DFT results

- As1 Au1 La1, (11-20) slab, about 9 Å thick (on the ordered crystal's own axes): WC WF 3.83 eV
- Y2GaTe (R-3m), (11-20) surface, 10.1 Å film: GGA-PBEsol WF 3.21 eV
- Pd3Ni3Ge2Si (P-62m), (10-10) surface, 21.5 Å film: r²SCAN WF 4.67 eV
- Ca1 Ga1 In1 Pd2, (100) slab, about 9 Å thick (on the ordered crystal's own axes), with Sn for the outermost Ga: GGA-PBEsol WF 4.02 eV
- Al1 Hf1 Pt1 (P-62m, no. 189), (10-10) facet, 6.1 Å film: GGA-PBEsol WF 4.11 eV
- ScPd, (110) film, about 9 Å thick, with Hf for the outermost Sc: HSE WF 3.04 eV
- Ni1 Si3 Sr1 (I4mm, no. 107), (100) facet, 10.4 Å film: MGGAC WF 3.74 eV
- Cr1 Mo1 N4 W2 (P-6m2, no. 187), (11-20) facet, 7.0 Å film: HSEsol WF 4.49 eV